Calculations on 4H-germanium in P6₃/mmc, #194 (uniaxial strain ε = +2% along [0001]) with HSE yield a calculated band gap of 0.37 eV.
Calculations on BaAlGeH in P3m1, #156 (uniaxial strain ε = +1.5% along [0001]) with GGA-PBEsol yield a calculated band gap of 0.70 eV.
Calculations on TiCrB4 in P6/mmm (on the lattice of MnCrB4) with GGA-PBEsol yield a calculated band gap of 0.00 eV.
Calculations on CsKTeF6 in P312 with DD-RSH-CAM yield a calculated band gap of 8.42 eV.
With HSEsol, we obtain for Mn₆Fe₃Co₂Ni in Cm, #8 ((001) in-plane biaxial strain of +1.5%, no out-of-plane cell relaxation) a calculated band gap of 0.00 eV.
With r2SCAN50, we obtain for Ba4Zn2PNAs2 in Pm (-1.5% biaxial strain in the (001) plane, other dimensions held) (remark: doubtful: the step to a band edge, which was taken from another method's bands, may not hold here) a calculated band gap of 3.23 eV.
With SCC-DFTB+LJ (tight binding), we obtain for C₃₂H₂₂O₂ in P2₁/c, #14 a calculated band gap of 2.29 eV.
With DD-RSH-CAM, we obtain for tetragonal cesium lead bromide (+1.2% equibiaxial strain in (001)) a calculated band gap of 3.29 eV.